First-principles data

compound & symmetry & system & functional & calculated energy band gap [eV] \\
\hline
Al2MoNb3C2 & P3m1 & (11-20) slab, 4.6 Å thick film & HSE06 & 0.0 \\